Calculated properties

Task: estimate the r2SCAN result for the VC(100) surface [Fm-3m] (C site 2.09 Å under the highest surface atom, optimized 1×1 slab, 16.6 Å thick, cut between layers with spacing d = 2.07 Å, V + C termination at both top and bottom).
Answer: outward displacement from the ideal bulk position 0.01 Å, in-plane displacement from the bulk position 0.00 Å, Bader charge -1.62 e and shortest C-V interatomic distance 1.918 Å

Q: What does r2SCAN give for the CuZn(111) surface [Pm-3m] (16.9 Å slab, relaxed (1×1) cell, cleaved between planes 0.84 Å apart, Zn- and Cu-terminated faces, Cu atom 1.22 Å below the topmost atom of the Cu-terminated face) (remark: may depend on the slab's thickness)?
A: The outward displacement from the ideal bulk position is 0.18 Å, the in-plane displacement from the bulk position is 0.00 Å, the Bader charge is -0.14 e and the shortest Cu-Zn interatomic distance is 2.491 Å.

Task: estimate the PBEsol result for a kink in the A step (close-packed, with a square microfacet) on the (111) surface of Ni [Fm-3m] (unreconstructed, from the vicinal (9 7 13) surface with kinks 6.1 Å apart and terraces 8.2 Å wide, for the Ni atom with 11 neighbours within 2.94 Å).
Answer: displacement u⊥ from the bulk lattice site (normal to the vicinal plane, positive outwards) 0.03 Å, mean signed deviation of bond lengths from their bulk values -0.2 %, occupied d-band center relative to the Fermi level -2.02 eV and atomic magnetic moment 0.64 Bohr magnetons

Q: What does PBEsol give for the Co(11-20) surface [P63/mmc] (slab t = 16.0 Å, (1×1) relaxed, layer spacing at cut d = 1.23 Å, Co site 2.37 Å below top atom)?
A: The outward displacement from the ideal bulk position is 0.00 Å, the in-plane displacement from the bulk position is 0.00 Å, the Bader charge is 0.02 e, the minimum Co-Co distance is 2.367 Å and the atomic magnetic moment is 1.67 Bohr magnetons.